Simulation summary

InGaZnO₄ (IGZO) (space group No. 10), aluminum-on-zinc substitution adjacent to the oxygen self-interstitial, ordered rows of Ga and Zn, defect charge -1, C1 point symmetry; HSE06 at r²SCAN's lattice (remark: further local modes may be missing); Al–O separation averaged over 2 neighbours of the defect's aluminum atom (84-site supercell, single-k-point sampling): 1.771 Å